Computed values

compound; symmetry; system; method; remark; result
Si3CGe2; No. 156; neutral carbon interstitial (C_{i}), simulation box of 24 atoms; GFN1-xTB (tight binding); -; DOS within ~0.4 eV of EF 0.272 states/eV per atom
PtSSe; P3m1; P substituting for Se (site 3 of 4), 1 in 12; DFT (PBEsol); doubtful: the average over energy may be far from the value at the Fermi level itself, and can even change the other way; DOS within ~0.4 eV of EF 0.212 states/eV per atom
Pt2CoNiGa3Al3; Pm; -; DFT (PBE); -; "DOS within ~0.4 eV of EF 0.344 states/eV per atom; ΔH_mix relative to Pt2Ni2Ga3Al3 (Pm) and Pt2Co2Ga3Al3 (Pm) -4.807 meV per atom"
MoWTaN3; No. 146; neutral molybdenum-on-tantalum antisite defect (Mo_{Ta}), simulation box of 24 atoms; DFT (PBEsol); -; DOS within ~0.4 eV of EF 0.479 states/eV per atom